Calculated properties

MnCu4Sn [No. 8], O_i^{×} defect, 36-site supercell | HISS | total spin magnetic moment of the cell: 0.241 Bohr magnetons | maximum site-projected spin moment: 4.563 Bohr magnetons
Sr2B2S5 [No. 1], P_S defect (site 5 of 5), 1 of 20 replaced | WC | total spin magnetic moment of the cell: 1 Bohr magnetons | maximum site-projected spin moment: 0.612 Bohr magnetons
RhAlCl6, Pt_Rh defect in a sheet, 1 of 4 replaced | r2SCAN meta-GGA | total spin magnetic moment of the cell: 1 Bohr magnetons | maximum site-projected spin moment: 0.539 Bohr magnetons
LaSAt [No. 166], Va_At^{×} defect, 24-site supercell | DFT-LDA (remark: doubtful: the moment doesn't fit the electron count, so bands are partly filled on this k-mesh) | total spin magnetic moment of the cell: 0.607 Bohr magnetons | maximum site-projected spin moment: 0.062 Bohr magnetons
Ca4Al5NiO13 [No. 112], dopant pair: middle | mTASK | total spin magnetic moment of the cell: 6 Bohr magnetons | maximum site-projected spin moment: 2.110 Bohr magnetons
ThP2S6 [No. 84], Va_P^{×} defect, 36-site supercell | r2SCAN+D3(BJ)-ATM | total spin magnetic moment of the cell: 1 Bohr magnetons | maximum site-projected spin moment: 0.244 Bohr magnetons
BaMoO4 (barium molybdate) [No. 15], Ir_Mo defect, 1 of 4 replaced | DFT (PBEsol) | total spin magnetic moment of the cell: 1 Bohr magnetons | maximum site-projected spin moment: 0.446 Bohr magnetons | median optical transition energy: 6.785 eV
Cd5HgS2Te4 [P3m1], As substituting for Te (site 4 of 4), 1 in 12 | N12 (remark: doubtful) | total spin magnetic moment of the cell: 0.218 Bohr magnetons | maximum site-projected spin moment: 0.022 Bohr magnetons
cubic calcium metasilicate perovskite [No. 221], Co_Ca defect, 1 of 7 replaced | r2SCAN+rVV10 | total spin magnetic moment of the cell: 3 Bohr magnetons | maximum site-projected spin moment: 2.739 Bohr magnetons
ordered Ga2.5Al0.5N2P [No. 143], Va_N^{×} defect (next to 1 Al and 3 Ga), 36-site supercell | r2SCAN meta-GGA | total spin magnetic moment of the cell: 1 Bohr magnetons | maximum site-projected spin moment: 0.092 Bohr magnetons
CaFAt, Lu substituting for Ca in a sheet, 1 in 8 | r2SCAN+rVV10 | total spin magnetic moment of the cell: 1 Bohr magnetons | maximum site-projected spin moment: 0.269 Bohr magnetons
HInO2 [P213], Pb substituting for In, 1 in 8 | GAM (remark: doubtful: the moment doesn't fit the electron count, so bands are partly filled on this k-mesh) | total spin magnetic moment of the cell: 0.531 Bohr magnetons | maximum site-projected spin moment: 0.133 Bohr magnetons